First-principles data

[r2SCAN] Y3ScRu4 [P4/mmm]: shear modulus = 50.3 GPa, Young's modulus = 133 GPa, Poisson ratio = 0.32, density = 7.95 g/cm³, hydrostatic bulk modulus = 125 GPa, universal anisotropy index = 0.62